Calculated properties

Q: What does r2SCAN with HSE06's shift give for amorphous Ge18S82 (remark: a learned potential made the glass; this method failed a lab check: Tauc gap, between like materials)?
A: The calculated Tauc gap is 2.39 eV.